First-principles data

We ran r2SCAN+rVV10 on the etch step *GaCl + HCl(g) → *GaCl-Cl + H (on 1 As), where Cl is shared with Ga (HCl splitting its H-Cl bond; once the site has reacted with 1 HCl) on GaAs(110) (clean surface) (1.35 nm² cell) (remark: the molecule first splits at other atoms; the saddle covers only a later part of the step) and found that its zero-point correction to the activation barrier (from the start of the path) is -0.01 eV and its zero-point energy difference, transition state minus isolated reactants is 0.05 eV. When one triplet O2 molecule in amorphous phase of GeS<sub>2</sub> (at one cell's bottleneck, centred 2.42 Å from the nearest atom of the undisturbed glass, closest contact O to S 2.88 Å) is calculated with PBE0-D3(BJ) on r2SCAN+rVV10 geometries (remark: not checked against measurements; a learned potential made the glass; the search can miss sites where the gas takes an electron or reacts; one of the path's saddles is unconfirmed, so the barrier may be too low), the E<sub>a</sub> for permeation (highest transition state on the easiest route through the glass vs. the free gas) is 0.48 eV and the percolation barrier for diffusion through the glass, measured from the deepest site is 0.62 eV. We ran PBEsol on r2SCAN+rVV10 geometries on an m-Hf<sub>0.5</sub>Zr<sub>0.5</sub>O<sub>2</sub> (001) slab in vacuum (P21/c, 6 cation layers) (Hf and Zr in alternate planes, 2×1 cell, bare, doped with 2 Nd for Hf and 1 O vacancy per 53 Å² cell, dopants in the middle layers) (remark: not checked against measurements) and found that its ΔE<sub>sol</sub> for host + hexagonal Nd<sub>2</sub>O<sub>3</sub> → Nd-doped host + monoclinic HfO<sub>2</sub> is 0.363 eV per Nd. We ran transition-state theory on RPBE//r2SCAN+rVV10 on the etch step (*N)2(*NH)SiF + HF(g) → (*N)2SiF2···*NH2 (HF adding across the Si-N back bond (to *NH), with a neighbouring group of the surface as the proton's relay) on OH/NH-terminated β-Si<sub>3</sub>N<sub>4</sub>(0001) (6.0 OH/nm², 6.0 NH/nm²) (1.50 nm² cell) (remark: r2SCAN+rVV10 missed its lab check on barriers; the surface is metastable, as it has a lower form) and found that its log10 of the rate constant in s⁻¹ for passage from the adsorbed state through the TS at 25 °C is -11.6 and its log10 of the rate constant in s⁻¹ for passage from the adsorbed state through the TS at 250 °C is -1.5. We ran r2SCAN+rVV10 on a surface N atom (bonded to 3 Ga, and to O of the adsorbate; 0.1 Å below the adsorbate-free surface's top heavy atom) beside reacted RuO4 (split into O3Ru (on Ga and N) and O (on Ga)) on bare, unpassivated (10-10) GaN (coverage 1.01 per nm²) (remark: other products may be lower) and found that its smallest bond length d(N–Ga) is 1.96 Å, its length of the longest nitrogen–gallium bond is 1.98 Å and its r(N_surf–O_ads) is 1.45 Å. When gaseous ZrCp2Cl2 (name: dichlorobis(cyclopentadienyl)zirconium) is calculated with binary-encounter-Bethe (BEB) theory on G0W0 levels//ωB97X-D3(BJ) (remark: not checked against measurements), the peak total electron-impact ionisation cross-section is 35.5 Å² and the position of the maximum in the electron ionisation cross-section is 70 eV. We ran rev-vdW-DF2 on dissociation of adsorbed CHCHN into C<sub>2</sub>H<sub>2</sub>* and N* on Al-terminated Ni<sub>2</sub>Al<sub>3</sub>(10-11) (remark: the surface itself rearranges; a much lower path may exist) and found that its C-N bond length in the transition state (breaking bond) is 1.79 Å, its ν‡ (magnitude of the imaginary frequency, fixed slab) is 254 1/cm, its Q<sub>ads</sub>^TS (Bader, net) is -3.63 e and its ΔZPE‡ (forward) is -0.10 eV. We ran PBE0-D3(BJ)/SMD//B3LYP-D4 on the aqueous cleavage of the Si-Sb bond of Si(OH)3-SbH2 (a cluster model of antimony-doped silicon) by F⁻ (3 further explicit waters, etchant at 1 mol/L, associative path) (remark: this method missed its lab check; no saddle was found, so a constrained structure stands in for it) and found that its free energy of the second transition state (Si–Sb bond breaking) relative to the isolated reactants at 25 °C is 21.0 kJ mol⁻¹.